DFT results

At the HSE06 with spin-orbit coupling level, PbAgSbTe3 (P3m1, No. 156) shows a calculated band gap Eg of 0.16 eV.